diamond cubic elemental silicon (Fd-3m, No. 227), complex formed by C in an interstitial position and Sn at a substitutional site, N↑ − N↓ equivalent to 0 μB at q = 0 and 1 μB at q = -1 by HISS (remark: such values missed their lab check) => emission width at 0 K (hole capture at charge -1) 0.13 eV
gas-phase dissociation VCpF⁺ → VCp + F⁺ by ωB97M-V//ωB97X-D3(BJ) (remark: not checked against measurements) => dissociation energy at 0 K 16.86 eV
beta-Ga2O3 (C2/m), Mg on Ga's site next to interstitial Ga, charge 0, on the Ga site with 6 O at 1.94 to 2.08 Å, atom: Ga with 3 O at 1.79 to 1.94 Å, 1 Ga at 2.22 Å and 1 Mg at 2.56 Å, part of the defect by r²SCAN ΔSCF (remark: such values missed their lab check, which had only other elements) => core-level Ga 2p binding-energy shift (relative to the mean over Ga's sites in the perfect crystal) -0.63 eV, initial-state part of the Ga 2p shift (relative to the mean over Ga's sites in the perfect crystal) 0.07 eV, final-state (screening) part of the Ga 2p shift (relative to the mean over Ga's sites in the perfect crystal) -0.70 eV
the reaction Si3H8* + F* → SiH3SiH2SiH2* + HF* on Si-terminated tetragonal WSi2(112) precovered with 14.5 F per nm², 1.24 nm² cell by optB88-vdW//rev-vdW-DF2 (remark: not checked against measurements; the surface itself rearranges; the layer rearranges into a lower form than its reference; the layer rearranges into a higher form than its reference, and a lower one may exist; the layer has a lower arrangement that the search missed; may include a further rebuilding of the surface) => reaction energy (each species adsorbed separately) 0.12 eV
clean tungsten (110) surface, ordered monolayer of the carboxylic acid C3H6O2 (R-COOH → RCOO* + ½ H2, R = ethyl) by optB88-vdW on rev-vdW-DF2 geometries (remark: not checked against measurements; a small difference, which magnifies errors; at one density or more, a carboxylate has bent over, and binds through its carbon too) => reaction energy per added molecule (on going from 3.54 to 4.04 per nm², negative if favourable) -2.5 eV
dried amorphous SiO2, with strained, exposed Si and 1.4 free OH per nm², reaction O-H* + SiH3(NiPr2) → O-SiH3* + HNiPr2 (first ligand exchange), 1.45 nm² cell by HSE06-D3(BJ)//r²SCAN+rVV10 (remark: not checked against measurements; one patch of a glass that a learned potential made) => reaction energy (from the separated reactants to the separated products) -0.84 eV, reaction energy (from the separated reactants to the separated products, at the best site found) -0.90 eV, reaction energy (from the separated reactants to the adsorbed products, before desorption) -1.56 eV, desorption energy of the gaseous product 0.72 eV
Na-Al co-doped wurtzite ZnO with 25% Na and 25% Al on the cation sites, zero pressure, one Zn24Na12Al12O48 SQS by r²SCAN+rVV10 (remark: not checked against measurements) => lattice constant a 3.268 Å, lattice constant c 5.157 Å
rutile titanium(IV) oxide (P42/mnm, No. 136), Ti-site W, N↑ − N↓ equivalent to 1 μB at q = +1 and 2 μB at q = 0 by DD-r²SCAN (remark: depends on the cell's size; from an extrapolated curve; such barriers missed their lab check, and real ones can be far lower) => classical capture barrier from the configuration-coordinate curves (electron capture at charge +1) 0.07 eV, Marcus capture barrier (electron capture at charge +1) 0.08 eV